We ran r²SCAN+rVV10 on the band of the bend of OH bonded to Si (mixed with the Si-O stretch of OH bonded to Si; motion of the slab's own bonds; the higher in wavenumber of 2 such; 4 modes per cell) at the reacting site before the step O-SiMe3* + Al2Me6 → O-Al2Me5* + SiMe4 (earlier: SiMe3(NMe2) binds at O-H and loses NMe2 as HNMe2) on α-cristobalite SiO2(101) surface with 4.9 single silanol groups per nm² (1.6 nm² cell) (remark: such values missed their lab check in r2SCAN+rVV10) and found that its harmonic wavenumber (intensity-weighted mean) is 983 cm-1.